DFT results

formula & case & theory & remark & standard Gibbs energy change at 25 °C [kJ/mol] \\
\hline
aqueous conversion of [ZnF2(H2O)4] (octahedral, singlet) to [ZnF2(H2O)2] (tetrahedral, singlet) & any H2O consumed or released counted as liquid water & PBE0-D3(BJ)/SMD//B3LYP-D4 with no outer waters & not checked against measurements & -14.0 \\
the aqueous conversion of [MoO2(C4H4O5)(H2O)2] (distorted octahedral, singlet, ligand bound by 1 alcohol O and 1 carboxyl O, protonated at carboxyl O) to [MoO2(C4H5O5)(OH)] (octahedral, singlet, ligand bound by 1 alcohol OH and 2 carboxyl O, protonated at carboxyl O and coordinated alcohol O) & balanced by liquid water; ligand, in any protonation state: L-malate & PBE0-D3(BJ)/SMD//B3LYP-D4 with no outer waters & not checked against measurements & -5.6 \\
aqueous conversion of [Fe(OH)2(H2O)4]⁺ (distorted octahedral, sextet) to [Fe(OH)2(H2O)3]⁺ (trigonal bipyramidal, sextet) & any H2O consumed or released counted as liquid water & r2SCAN-D4/SMD//B3LYP-D4 with no outer waters & not checked against measurements & 8.3 \\
the aqueous conversion of [SbCl2(OH)(H2O)] (seesaw, singlet) to [SbCl2(OH)(H2O)2] (square pyramidal, singlet) & balanced by liquid water & r2SCAN-D4/SMD//B3LYP-D4 with no outer waters & not checked against measurements & 6.8 \\
aqueous conversion of [Ga(C2H4NO2)(OH)(H2O)3]⁺ (octahedral, singlet, ligand bound by 1 amine N and 1 carboxyl O) to [Ga(C2H4NO2)(OH)(H2O)2]⁺ (trigonal bipyramidal, singlet, ligand bound by 1 amine N and 1 carboxyl O) & balanced by liquid water; ligand, in any protonation state: glycinate & ωB97M-V/SMD//B3LYP-D4 with no outer waters & not checked against measurements & 16.4 \\
aqueous conversion of [Zr(OH)2(H2O)6]²⁺ (dodecahedral, singlet) to [Zr(OH)2(H2O)5]²⁺ (pentagonal bipyramidal, singlet) & any H2O consumed or released counted as liquid water & ωB97M-V/SMD//B3LYP-D4 with no outer waters & not checked against measurements & -6.2 \\
the aqueous conversion of [Ta(C6H4O2)2(OH)(H2O)2] (pentagonal bipyramidal, singlet, ligand bound by 4 phenolic O) to [Ta(C6H4O2)2(OH)(H2O)] (octahedral, singlet, ligand bound by 4 phenolic O) & balanced by liquid water; ligand, in any protonation state: catecholate & r2SCAN-D4/SMD//B3LYP-D4 with no outer waters & not checked against measurements & -3.2 \\
aqueous conversion of [Ce(H2O)8]³⁺ (square antiprismatic, doublet) to [Ce(H2O)9]³⁺ (tricapped trigonal prismatic, doublet) & any H2O consumed or released counted as liquid water & PBE0-D3(BJ)/SMD//B3LYP-D4 with no outer waters & not checked against measurements & 3.0 \\
aqueous conversion of [Ti(H2PO2)(OH)3(H2O)2] (distorted octahedral, singlet, ligand bound by 1 O) to [TiO(H2PO2)(OH)(H2O)2] (trigonal bipyramidal, singlet, ligand bound by 1 O) & balanced by liquid water; ligand, in any protonation state: hypophosphite & PBE0-D3(BJ)/SMD//B3LYP-D4 with no outer waters & not checked against measurements & 7.4 \\
aqueous conversion of [Fe(C3H2O4)(OH)(H2O)3] (octahedral, sextet, ligand bound by 2 carboxyl O) to [Fe(C3H2O4)(OH)(H2O)2] (trigonal bipyramidal, sextet, ligand bound by 2 carboxyl O) & balanced by liquid water; ligand, in any protonation state: malonate & ωB97M-V/SMD//B3LYP-D4 with no outer waters & not checked against measurements & 3.8 \\
aqueous conversion of [Zn(C6H4N3)(H2O)5]⁺ (octahedral, singlet, ligand bound by 1 ring N) to [Zn(C6H4N3)(H2O)4]⁺ (trigonal bipyramidal, singlet, ligand bound by 1 ring N) & balanced by liquid water; ligand, in any protonation state: benzotriazole & LC-ωPBE-D3(BJ)/SMD//B3LYP-D4 with no outer waters & not checked against measurements & -1.4 \\
aqueous conversion of [Ru(C6H4O2)2(H2O)2]⁻ (octahedral, doublet, ligand bound by 4 phenolic O) to [Ru(C6H4O2)(C6H5O2)(OH)(H2O)2]⁻ (octahedral, doublet, ligand bound by 3 phenolic O, protonated at phenolic O) & balanced by liquid water; ligand, in any protonation state: catecholate & PBE0-D3(BJ)/SMD//B3LYP-D4 with no outer waters & not checked against measurements & 28.3 \\
aqueous conversion of [In(HO2)2(H2O)4]⁺ (octahedral, singlet, ligand bound by 2 O, protonated at O ×2) to [In(HO2)2(H2O)5]⁺ (capped octahedral, singlet, ligand bound by 2 O, protonated at O ×2) & balanced by liquid water; ligand, in any protonation state: peroxide & ωB97M-V/SMD//B3LYP-D4 with 12 explicit outer waters and a learned potential's vibrations & not checked against measurements; unsure by about 10 kJ/mol; a structure keeps a stray imaginary mode & 20.0 \\
aqueous conversion of [Hf(C2H3O2)2(OH)2(H2O)2] (pentagonal bipyramidal, singlet, ligand bound by 3 carboxyl O) to [Hf(C2H3O2)2(OH)2(H2O)2] (octahedral, singlet, ligand bound by 2 carboxyl O) & ligand, in any protonation state: acetate & ωB97M-V/SMD//B3LYP-D4 with 12 explicit outer waters and a learned potential's vibrations & not checked against measurements; unsure by about 10 kJ/mol & 10.0 \\
aqueous conversion of [Pb(CH2N5)(H2O)4]⁺ (roughly square pyramidal, singlet, ligand bound by 1 ring N) to [Pb(CH3N5)(OH)(H2O)]⁺ (trigonal pyramidal, singlet, ligand bound by 1 ring N, protonated at ring N) & balanced by liquid water; ligand, in any protonation state: 5-aminotetrazolate & PBE0-D3(BJ)/SMD//B3LYP-D4 with no outer waters & not checked against measurements & 2.5 \\
aqueous conversion of [VO2(C2H4O2)(H2O)3]⁺ (distorted octahedral, singlet, ligand bound by 1 carboxyl O, protonated at carboxyl O) to [VO2(C2H4O2)(H2O)2]⁺ (trigonal bipyramidal, singlet, ligand bound by 1 carboxyl O, protonated at carboxyl O) & balanced by liquid water; ligand, in any protonation state: acetate & LC-ωPBE-D3(BJ)/SMD//B3LYP-D4 with no outer waters & not checked against measurements & 2.2 \\
aqueous conversion of [Sn(C3H4N2)(H2O)3]²⁺ (distorted seesaw, singlet, ligand bound by 1 ring N, protonated at ring N) to [Sn(C3H4N2)(H2O)5]²⁺ (pentagonal pyramidal, singlet, ligand bound by 1 ring N, protonated at ring N) & balanced by liquid water; ligand, in any protonation state: imidazole & r2SCAN-D4/SMD//B3LYP-D4 with no outer waters & not checked against measurements & 12.8 \\
aqueous conversion of [InBr(H2O)5]²⁺ (octahedral, singlet) to [InBr(H2O)6]²⁺ (pentagonal bipyramidal, singlet) & any H2O consumed or released counted as liquid water & PBE0-D3(BJ)/SMD//B3LYP-D4 with no outer waters & not checked against measurements & 22.4 \\
the aqueous conversion of [Zn(NH3)3(H2O)3]²⁺ (distorted octahedral, singlet) to [Zn(NH3)3(H2O)2]²⁺ (trigonal bipyramidal, singlet) & balanced by liquid water & r2SCAN-D4/SMD//B3LYP-D4 with no outer waters & not checked against measurements & -12.2 \\
the aqueous conversion of [Bi(SO4)(H2O)6]⁺ (capped trigonal prismatic, singlet, ligand bound by 1 sulfuryl O) to [Bi(SO4)(H2O)7]⁺ (dodecahedral, singlet, ligand bound by 1 sulfuryl O) & balanced by liquid water; ligand, in any protonation state: sulfate & PBE0-D3(BJ)/SMD//B3LYP-D4 with no outer waters & not checked against measurements & 7.6 \\
aqueous conversion of [Cu(C2O4)(OH)(H2O)2]⁻ (square pyramidal, doublet, ligand bound by 2 carboxyl O) to [Cu(C2O4)(OH)(H2O)]⁻ (square planar, doublet, ligand bound by 2 carboxyl O) & balanced by liquid water; ligand, in any protonation state: oxalate & r2SCAN-D4/SMD//B3LYP-D4 with no outer waters & not checked against measurements & -6.3 \\
the aqueous conversion of [Ru(C2H3O2)2(H2O)4]⁺ (octahedral, doublet, ligand bound by 2 carboxyl O) to [Ru(C2H3O2)(C2H4O2)(OH)(H2O)3]⁺ (octahedral, doublet, ligand bound by 2 carboxyl O, protonated at carboxyl O) & balanced by liquid water; ligand, in any protonation state: acetate & ωB97M-V/SMD//B3LYP-D4 with no outer waters & not checked against measurements & 4.6 \\
aqueous conversion of [Ru(C4H4O5)(H2O)4]⁺ (octahedral, doublet, ligand bound by 1 alcohol O and 1 carboxyl O, protonated at carboxyl O) to [Ru(C4H5O5)(OH)(H2O)4]⁺ (octahedral, doublet, ligand bound by 1 carboxyl O, protonated at alcohol O and carboxyl O) & balanced by liquid water; ligand, in any protonation state: L-malate & r2SCAN-D4/SMD//B3LYP-D4 with no outer waters & not checked against measurements & 23.7 \\
aqueous conversion of [Ce(SO4)(OH)(H2O)6] (dodecahedral, doublet, ligand bound by 1 sulfuryl O) to [Ce(SO4)(OH)(H2O)4] (pentagonal bipyramidal, doublet, ligand bound by 2 sulfuryl O) & balanced by liquid water; ligand, in any protonation state: sulfate & ωB97M-V/SMD//B3LYP-D4 with no outer waters & not checked against measurements & -1.8 \\
aqueous conversion of [RuO2F2(OH)]⁻ (trigonal bipyramidal, triplet) to [RuO2F2(OH)]⁻ (trigonal bipyramidal, singlet) & - & r2SCAN-D4/SMD//B3LYP-D4 with no outer waters & not checked against measurements & 11.8 \\
aqueous conversion of [Ga(C6H5N3)(OH)(H2O)4]²⁺ (octahedral, singlet, ligand bound by 1 ring N, protonated at ring N) to [Ga(C6H5N3)(OH)(H2O)3]²⁺ (trigonal bipyramidal, singlet, ligand bound by 1 ring N, protonated at ring N) & balanced by liquid water; ligand, in any protonation state: benzotriazole & PBE0-D3(BJ)/SMD//B3LYP-D4 with no outer waters & not checked against measurements & 13.2 \\
aqueous conversion of [Fe(C3H2O4)(H2O)4] (octahedral, quintet, ligand bound by 2 carboxyl O) to [Fe(C3H2O4)(H2O)5] (octahedral, quintet, ligand bound by 1 carboxyl O) & balanced by liquid water; ligand, in any protonation state: malonate & r2SCAN-D4/SMD//B3LYP-D4 with no outer waters & not checked against measurements & 18.5 \\
the aqueous conversion of [Cu(HPO4)(H2O)4] (square pyramidal, doublet, ligand bound by 1 phosphoryl O, protonated at phosphoryl O) to [Cu(HPO4)(H2O)3] (square pyramidal, doublet, ligand bound by 2 phosphoryl O, protonated at phosphoryl O) & balanced by liquid water; ligand, in any protonation state: phosphate & LC-ωPBE-D3(BJ)/SMD//B3LYP-D4 with no outer waters & not checked against measurements & -2.6 \\
the aqueous conversion of [Hf(C2H4NO2)(OH)3(H2O)2] (distorted pentagonal bipyramidal, singlet, ligand bound by 1 O on N and 1 carbonyl O, protonated at amide N) to [Hf(C2H4NO2)(OH)3(H2O)] (octahedral, singlet, ligand bound by 1 O on N and 1 carbonyl O, protonated at amide N) & balanced by liquid water; ligand, in any protonation state: acetohydroxamate & r2SCAN-D4/SMD//B3LYP-D4 with no outer waters & not checked against measurements & -18.6 \\
aqueous conversion of [TiF2(OH)3(H2O)]⁻ (distorted octahedral, singlet) to [TiOF2(OH)]⁻ (tetrahedral, singlet) & any H2O consumed or released counted as liquid water & PBE0-D3(BJ)/SMD//B3LYP-D4 with no outer waters & not checked against measurements & -23.3 \\
aqueous conversion of [Zr(H3SiO4)(OH)4(H2O)]⁻ (distorted octahedral, singlet, ligand bound by 1 O, protonated at O ×3) to [Zr(H3SiO4)(OH)4]⁻ (trigonal bipyramidal, singlet, ligand bound by 1 O, protonated at O ×3) & balanced by liquid water; ligand, in any protonation state: silicate & r2SCAN-D4/SMD//B3LYP-D4 with no outer waters & not checked against measurements & 5.2 \\
aqueous conversion of [CrF3(OH)2(H2O)]²⁻ (octahedral, quartet) to [CrF3(OH)2]²⁻ (square pyramidal, quartet) & any H2O consumed or released counted as liquid water & r2SCAN-D4/SMD//B3LYP-D4 with no outer waters & not checked against measurements & 19.9 \\